SrPbGe2O6 (P4/mmm, No. 123) was studied in GGA-PBE (remark: doubtful), where its density of states within about 0.2 eV of the Fermi level equals 0.011 states/eV per atom.
niobium arsenide (I4_1md, No. 109) was studied in GGA-PBEsol, where its Young's modulus (Hill average) equals 234.8 GPa, its elastic constant C11 equals 289.7 GPa, its elastic constant C12 equals 155.7 GPa, its elastic constant C13 equals 124.2 GPa and its elastic constant C33 equals 231.3 GPa.